[r²SCAN] Bi1 Na4 Pu3 S8 (R-3m, no. 166): nearest neighbours (Pu–S) = 2.81 Å, nearest neighbours (Bi–S) = 2.83 Å, nearest neighbours (Na–S) = 2.93 Å
[r²SCAN] Ag2 Au1 Sr2 (C2/m, no. 12): nearest neighbours (Ag–Au) = 2.78 Å, nearest neighbours (Ag–Ag) = 2.81 Å, nearest neighbours (Sr–Ag) = 3.23 Å
[r2SCAN+rVV10] Bi2 In6 Ni1 (P-62m, no. 189): nearest neighbours (Ni–In) = 2.76 Å, nearest neighbours (In–Bi) = 3.14 Å
[r2SCAN+rVV10] Se1 Te1 (Pmmn, no. 59): nearest neighbours (Te–Se) = 2.53 Å
[r²SCAN] Cu4 Sc1 Si2 (P42/mnm, no. 136): nearest neighbours (Cu–Si) = 2.36 Å, nearest neighbours (Sc–Si) = 2.83 Å
[r²SCAN] Zr3C2Bi (P63/mmc): nearest neighbours (Zr–C) = 2.28 Å, nearest neighbours (Zr–Bi) = 3.15 Å
[r²SCAN] Al1 Mg1 Pd4 Sc2 (P4/mmm, no. 123): nearest neighbours (Pd–Al) = 2.74 Å, nearest neighbours (Sc–Pd) = 2.74 Å, nearest neighbours (Mg–Pd) = 2.80 Å
[r2SCAN+rVV10] At2 Cl2 Fr2 Sn1 (I4/mmm, no. 139): nearest neighbours (Sn–Cl) = 2.81 Å, nearest neighbours (Sn–At) = 3.24 Å, nearest neighbours (Fr–Cl) = 3.72 Å